First-principles data

ScTa2S4 (space group Imm2) by DFT-r2SCAN -> Ta quadrupolar coupling magnitude 725 MHz, highest-frequency Ta NQR line 153 MHz
hexagonal intermetallic Ca2LaNi6Zn9 (space group P6/mmm, hexagonal) by DFT-r2SCAN -> La quadrupolar coupling magnitude 10.3 MHz, highest-frequency La NQR line 2.21 MHz, principal component of the electric field gradient at the nickel site 4.58 ×10²¹ V/m², nickel electric field gradient (EFG) asymmetry parameter 0.20, Ni quadrupolar coupling magnitude 18.0 MHz, highest-frequency Ni NQR line 9.03 MHz
orthorhombic intermetallic HfMoAl (space group Imma, orthorhombic) by DFT-r2SCAN -> Mo quadrupolar coupling magnitude 1.84 MHz, highest-frequency Mo NQR line 0.550 MHz, principal component of the electric field gradient at the aluminum site 3.22 ×10²¹ V/m², aluminum electric field gradient (EFG) asymmetry parameter 0.95, Al quadrupolar coupling magnitude 11.4 MHz, highest-frequency Al NQR line 3.05 MHz
Ba2AlBiSb (space group Pmmn) by r2SCAN+rVV10 -> Al quadrupolar coupling magnitude 7.90 MHz, highest-frequency Al NQR line 2.20 MHz, principal component of the electric field gradient at the bismuth site 51.6 ×10²¹ V/m², bismuth electric field gradient (EFG) asymmetry parameter 0.20, Bi quadrupolar coupling magnitude 527 MHz, highest-frequency Bi NQR line 87.5 MHz
TiTaSbO6 (space group P-1) by DFT-r2SCAN -> Ta quadrupolar coupling magnitude 813 MHz, highest-frequency Ta NQR line 172 MHz, principal component of the electric field gradient at the antimony site -35.7 ×10²¹ V/m², antimony electric field gradient (EFG) asymmetry parameter 0.33, Sb quadrupolar coupling magnitude 469 MHz, highest-frequency Sb NQR line 138 MHz
monoclinic strontium gallium tungsten oxide (SrGaWO5) (space group C2/c, monoclinic) by r2SCAN+U -> Ga quadrupolar coupling magnitude 15.9 MHz, highest-frequency Ga NQR line 8.16 MHz, principal component of the electric field gradient at the tungsten site -26.0 ×10²¹ V/m², tungsten electric field gradient (EFG) asymmetry parameter 0.41
rhombohedral titanium niobium carbide (TiNbC2) (space group R-3m, rhombohedral) by DFT-r2SCAN -> Nb quadrupolar coupling magnitude 8.60 MHz, highest-frequency Nb NQR line 1.43 MHz, principal component of the electric field gradient at the carbon site 0.01 ×10²¹ V/m²
tetragonal GeMn3N (space group I4/mcm, tetragonal) by DFT-r2SCAN -> N quadrupolar coupling magnitude 0.118 MHz, highest-frequency N NQR line 0.088 MHz
monoclinic bismuth copper manganese oxide (Bi2CuMnO6) (space group C2/m, monoclinic) by r2SCAN+U -> Cu quadrupolar coupling magnitude 46.8 MHz, highest-frequency Cu NQR line 23.4 MHz, principal component of the electric field gradient at the manganese site -4.35 ×10²¹ V/m², manganese electric field gradient (EFG) asymmetry parameter 0.31, Mn quadrupolar coupling magnitude 34.7 MHz, highest-frequency Mn NQR line 10.2 MHz
C2H7B7ClIP2 (space group P21/c) by r2SCAN+rVV10 -> Cl quadrupolar coupling magnitude 47.9 MHz, highest-frequency Cl NQR line 24.0 MHz
C4H10CuN2O4 (space group C2/m) by r2SCAN+rVV10 -> Cu quadrupolar coupling magnitude 43.1 MHz, highest-frequency Cu NQR line 23.9 MHz
MgCoBO4 (space group Pnma) by r2SCAN+U -> Co quadrupolar coupling magnitude 52.0 MHz, highest-frequency Co NQR line 10.8 MHz, principal component of the electric field gradient at the boron site 0.55 ×10²¹ V/m², boron electric field gradient (EFG) asymmetry parameter 0.12, B quadrupolar coupling magnitude 0.543 MHz, highest-frequency B NQR line 0.272 MHz
CsRb2Ge2I7 (space group C2/m) by r2SCAN+rVV10 -> Rb quadrupolar coupling magnitude 3.68 MHz, highest-frequency Rb NQR line 1.84 MHz, principal component of the electric field gradient at the germanium site 1.21 ×10²¹ V/m², germanium electric field gradient (EFG) asymmetry parameter 0.51, Ge quadrupolar coupling magnitude 5.72 MHz, highest-frequency Ge NQR line 0.933 MHz
rhombohedral zirconium titanium antimonide (ZrTi3Sb4) (space group R3, rhombohedral) by DFT-r2SCAN -> Ti quadrupolar coupling magnitude 8.94 MHz, highest-frequency Ti NQR line 1.89 MHz
BaLaSn (space group I4/mmm) by DFT-r2SCAN -> La quadrupolar coupling magnitude 98.5 MHz, highest-frequency La NQR line 20.9 MHz, principal component of the electric field gradient at the tin site -4.67 ×10²¹ V/m², tin electric field gradient (EFG) asymmetry parameter 0.00
Cs2BeI5 (space group Cm) by r2SCAN+rVV10 -> Be quadrupolar coupling magnitude 0.366 MHz, highest-frequency Be NQR line 0.188 MHz